First-principles data

| Formula | System | Method | Shortest H-Ru distance [Å] | Bader charge of the H solute [e] | Voronoi volume of the H solute [Å³] |
|---|---|---|---|---|---|
| interstitially dissolved hydrogen at the asymmetric 70° boundary between (10 -6 -4 1) and (8 -6 -2 -9) facing planes in hcp ruthenium | MLIP stability rank 3/112 (rank 1 most stable), solute coverage 0.99 atoms/nm² | r²SCAN | 1.83 | -0.21 | 10.1 |